Ti5Ga in Cmmm by RPA@PBEsol (remark: doubtful: it includes the strain energy of another functional's geometry) -> formation energy -0.19 eV per atom
Ag1 Al1 Pd2 in P4/mmm by r2SCAN -> formation energy -0.63 eV per atom
Ag1 S4 Sc1 Zr1 in Imma by r2SCAN -> formation energy -1.65 eV per atom
La2GaNiO6 in R-3 by PBEsol -> formation energy -2.47 eV per atom
Hf3NbCN3 in I4mm by HSE06 (remark: doubtful: it includes the strain energy of another functional's geometry) -> formation energy -1.48 eV per atom
Ag1 Cu1 in P63/mmc by RPA@r2SCAN -> formation energy 0.37 eV per atom
Ca1 Ga1 Rh1 Sr1 in R3m by SevenNet-l3i5 (machine-learned potential) -> formation energy -0.59 eV per atom
Nb4TeSe in Imma by optB88-vdW -> formation energy -0.40 eV per atom
Pb5 S1 Se4 in I4/mmm by LDA (remark: doubtful: it includes the strain energy of another functional's geometry) -> formation energy -0.52 eV per atom
Mo1 Se4 V1 in P-6m2 by rVV10 -> formation energy -0.62 eV per atom
I6 Si2 V1 in C2/m by r2SCAN (remark: doubtful: it includes the strain energy of another functional's geometry) -> formation energy -0.46 eV per atom
Ba2 Ga3 Sn1 in Pmm2 by PET-OMat-S (machine-learned potential) -> formation energy -0.52 eV per atom
Ag1 Hf2 Pd1 in Fm-3m by MACE-MPA-0 (machine-learned potential) -> formation energy -0.26 eV per atom
CaCu2SiP in I4mm by BEEF-vdW -> formation energy -0.50 eV per atom
Ge1 Mg2 Se4 in Fd-3m by SevenNet-0+D3(BJ) (machine-learned potential) -> formation energy -0.77 eV per atom
Cu2 La1 Sc1 in Fm-3m by HSE06 (remark: doubtful: it includes the strain energy of another functional's geometry) -> formation energy -0.14 eV per atom
Ba1 Ga2 Pt2 Sr1 in P-3m1 by HSE06 -> formation energy -0.84 eV per atom
Br2 H3 I1 Se3 Th3 in Cm by rVV10 -> formation energy -1.48 eV per atom
FrBaF3 in R3c by r2SCAN -> formation energy -3.57 eV per atom
Cs1 K1 Li2 Te2 in P4mm by LDA -> formation energy -1.10 eV per atom
P1 S1 Se1 Zr2 in P2/m by r2SCAN+D3(BJ) -> formation energy -1.66 eV per atom
GaAl3SbAs3 in P3m1 by PBEsol -> formation energy -0.29 eV per atom
Cd3Zn2S5 in I-4m2 by LDA -> formation energy -0.76 eV per atom
As2 Co2 Ti1 V1 in P-4m2 by r2SCAN -> formation energy -0.62 eV per atom